First-principles data

crystal  space group  case  functional  DOS near EF (about ±0.4 eV) [states/eV per atom]
TaMoN  P4/nmm  La dopant on a Ta site, La doping level: 12.5%  SCAN+rVV10  0.257
Cu6InO8Cl  Fm-3m  neutral In self-interstitial, 32-atom simulation cell  r2SCAN+D3(BJ)-ATM  0.380
CoRuPt2Ni6Al6  Imm2  -  vdW-DF2  0.622
ZrSc15Pt8Zn4  R3m  -  HISS  0.492